DFT results

Compound	Symmetry	Functional	Result
MgRb2Sb2Sr	P-4m2	HSE06	computed band-gap energy 1.58 eV
La2PdRu	Amm2	r2SCAN+D3(BJ)	ΔE_f -0.51 eV atom⁻¹
AsBaLi	P4/nmm	r2SCAN	volume per atom 26.3 Å3/atom
Sc4O4IBr3	Cm	r2SCAN+D3(BJ)-ATM	m_e* 2.57 m₀